{"compound": "NbO2 (niobium(IV) oxide)", "space_group": "C2/m, no. 12", "system": "(100)-oriented surface, 6.1 Å slab", "method": "r²SCAN", "electronic DOS in a window of about ±0.2 eV centered on the Fermi energy [states/eV per atom]": 0.521}